DFT results

Calculations on a Br atom (in Br2Si; bonded to Si, and to Ti of the surface; one of 2 alike) of reacted SiBr4 (split into Br2Si (on Si and Ti) and 2 × Br (on Ti)) on bare, unpassivated (001) surface of the C54 polymorph of TiSi2 (surface concentration Γ = 0.64 nm⁻²) with RPBE ΔSCF on r2SCAN+rVV10 geometries (remark: not checked against measurements; the thin slab distorts; the surface is metastable, as it has a lower form; other products may be lower) yield a Br 3d5/2 binding energy shift relative to Br bonded to Si in gas-phase SiBr4 (work function of the adsorbate-free surface added) of -3.26 eV.